Calculated properties

crystal; case; theory; remark; result
S-decorated O vacancy near the interface of amorphous SiO2 on amorphous InGaZnO4; a-InGaZnO4 side of interface 1, d = 0.8 Å; r2SCAN; "one site in one model; the glass itself may hold the carrier; the passivant doesn't stay bonded at the defect; includes a wider rearrangement of the stack; an unsure charge correction; its depth differs with its charge; the same calculation in HSE06 missed its lab check"; +6/0 trap level above the valence band edge of amorphous InGaZnO4 1.19 eV
N on O's site near the interface of amorphous Al2O3 on amorphous InGaZnO4; 0.2 Å into the amorphous InGaZnO4 from interface 1; HISS; "one site in one model; includes a wider rearrangement of the stack; its depth differs with its charge; the same calculation in HSE06 missed its lab check"; +5/+4 trap level above the valence band edge of amorphous InGaZnO4 2.15 eV
Mg_Ga + H near the interface of amorphous HfO2 on amorphous InGaZnO4; a-InGaZnO4 side of interface 1, d = 3.1 Å; TASK; "one site in one model; the glass itself may hold the carrier; involves a charge at which the stack's own anions bond to each other; its depth differs with its charge; the same calculation in HSE06 missed its lab check"; +2/0 trap level above the valence band edge of amorphous InGaZnO4 0.35 eV